Simulation summary

HfGaGe in Cmcm, (151) surface
functional: r²SCAN
surface energy: 1.3 J/m2

TbFe2Al in P-3m1
functional: r²SCAN
mean energy of a set of vacancies: 1.61 eV

Cu3 Ga1 Nb2(10-11) surface in P63/mmc, #194
functional: r²SCAN
surface energy: 2.1 J/m2

CdZn15Nb8N24 in P1
functional: r2SCANh
calculated band gap with spin-orbit coupling: 3.04 eV
density: 5.93 g/cm³
energy above competing phases: 11 meV/atom